Na2Mo2O7 (Cmce), (001) surface, on: anion by r²SCAN => E_ads(H) on an anion -0.40 eV
Ag1 Er2 O4 (Cmce, no. 64) by r²SCAN => ρ 9.10 g/cm3, formation energy with respect to competing phases 22 meV per atom
dinickel phosphide (Ni2P) (Fm-3m, no. 225) by r²SCAN => ΔEf -0.52 eV/atom; vs expt.: Ni2P (P-62m): formation enthalpy -44 kcal/mol (298 K)
C3 Hf2 W1 (P6_3/mmc, no. 194) by r²SCAN => ΔEf -0.77 eV/atom